Simulation summary

## previously adsorbate-free (110) face of rutile-structure GeO2 loaded with 1.9 HCl per square nanometer, surface unit cell of 1.07 nm²
RPBE//r2SCAN+rVV10 results
remark: sensitive to the slab's thickness
change in the vacuum level from the unmodified surface, with potentials aligned deep in the slab: -0.15 eV

## GeO2/Ge(001) stack (structure 2), O atom (bonded to 2 Ge at 1.75 to 1.76 Å with an angle of 121°; 2.1 Å from the defect's centre; 0.7 Å into the amorphous GeO2 from the interface) at a Ge dangling bond (backed by two O and one Ge) with added F (charge 0; 1.7 Å into the amorphous GeO2 from the interface) in a stack
HSE06 ΔSCF results
remark: atoms' shifts narrowly missed their lab check; one small model of the interface
O 1s core-level shift relative to the same atom in the defect-free structure: 0.17 eV

## diffusion of the pair of substitutional Sn and a vacancy on Al sites in bulk θ-CuAl2
r2SCAN meta-GGA results
remark: not checked against measurements
activation energy for migration: 0.80 eV

## wurtzite gallium mononitride, sulfur-boron pair (S_N–B_Ga), most stable configuration of each charge state
HSE06 hybrid DFT results
remark: not checked against measurements
relaxation volume at charge +1, Fermi level at the top of the valence band: -0.1 Å³
trace of the relaxation volume tensor for q = +1, EF at the CBM: 6.0 Å³
sensitivity of the defect formation energy to biaxial tensile strain in the (001) plane, charge state +1, electron chemical potential at the VBM: -38 meV/%
strain sensitivity of the defect formation energy under [100] uniaxial tensile stress, signed minimum over orientations (q = +1, Fermi level at VBM): -34 meV/%
maximum strain derivative of the defect formation energy over orientations, uniaxial tension along [100], charge state +1, Fermi level at the VBM: 31 meV/%